DFT results

AgAu2Ga2Sc (No. 164), Hf replacing Sc (Hf_Sc), 1 in 6 | hybrid DFT (HSE06) | N(E) within ~0.4 eV of E_F 0.374 states/eV per atom